Q: What does HSE give for interstitial molybdenum in wurtzite gallium nitride (most favourable atomic arrangement for each defect charge) (remark: not checked against measurements)?
A: The transition level above valence band (+2/+1) is 2.42 eV, the pressure coefficient of the transition level's height above the valence band (+2/+1) is -2 meV/GPa and the pressure coefficient of the transition level's depth below the conduction band (+2/+1) is 40 meV/GPa.

Task: estimate the HISS result for lanthanum incorporated on the hafnium sublattice in monoclinic hafnia [P21/c] (total magnetic moment 2 μB for q = +1 and 1 μB for q = 0) (remark: the same atoms are lower as another defect; the host itself traps this carrier about as well; this method missed its lab check).
Answer: transition level above valence band (+1/0) 0.75 eV and transition level below conduction band (+1/0) 5.83 eV